Computed values

Calculations on BiInKCs [R3m] with DFT-PBEsol yield a mean electron mass of 0.44 electron masses. With DFT-PBEsol, we obtain for SnFeMn [Pnma] a volume of 14.5 Å³ per atom. Calculations on Fe$_{7}$Sc$_{2}$ [C2/m] with DFT-PBEsol yield a density of 6.907 g/cm³, a mean distance to the nearest neighbour of 2.474 Å, a lattice constant a of 4.752 Å, a lattice constant b of 8.191 Å, a lattice constant c of 6.127 Å and a β of the conventional cell of 104.2 °. Calculations on NbLu$_{2}$LiO$_{6}$ [P2$_{1}$/c] with DFT-PBEsol yield a static permittivity of 37.6.